| Compound | System | Theory | Remark | ΔETS (vs. separated reactants) [eV] | ETS − EIS, with the adsorbed state as initial state (IS) [eV] |
|---|---|---|---|---|---|
| amorphous SiO₂ with 4.1 OH/nm² | reaction O-H* + Mo(NMe2)4 → O-Mo(NMe2)3* + HNMe2 (Mo(NMe2)4 = tetrakis(dimethylamido)molybdenum) at a full inhibitor layer of acetic acid (bound by AcOH + OH* → C2H3O2* + H2O; 3.4 per nm²), less one molecule per cell,, 1.45 nm² periodic slab model | HSE06-D3(BJ)//r²SCAN+rVV10 | not checked against measurements; from a constrained structure, not a true saddle; one patch of a glass that a learned potential made; the slab has a lower form | -0.15 | 0.33 |